We ran r²SCAN on MoNi<sub>4</sub>Pd<sub>3</sub> (I4/mmm) and found that its modulus of the nickel nuclear quadrupole coupling e²Qq/h is 10.2 MHz and its highest ν<sub>NQR</sub>(Ni) is 5.76 MHz.

When Li<sub>3</sub>RhF<sub>6</sub> (R-3) is calculated with r2SCAN + spin-orbit coupling, the spin-splitting energy ΔE (VB) is 0.00 meV, the coefficient α of the SOC-induced valence-band spin splitting is 0.00 eV Å, the magnitude of the conduction-band spin splitting is 0.00 meV and the k-linear conduction-band spin-splitting coefficient is 0.00 eV Å.

When Ac<sub>2</sub>AsH<sub>2</sub>Cl (P-3m1) is calculated with r2SCAN + spin-orbit coupling, the r2SCAN gap with SOC is 1.74 eV.

We ran r2SCAN+rVV10 on Cs<sub>2</sub>NaCuCl<sub>6</sub> (Fm-3m) and found that its (V<sub>xx</sub> − V<sub>yy</sub>)/V<sub>zz</sub> at the Cu site is 0.00, its modulus of the copper nuclear quadrupole coupling e²Qq/h is 0.105 MHz, its highest ν<sub>NQR</sub>(Cu) is 0.053 MHz, its V<sub>zz</sub>(Cl) is 18.4 ×10²¹ V/m², its (V<sub>xx</sub> − V<sub>yy</sub>)/V<sub>zz</sub> at the Cl site is 0.00 and its modulus of the chlorine nuclear quadrupole coupling e²Qq/h is 36.3 MHz.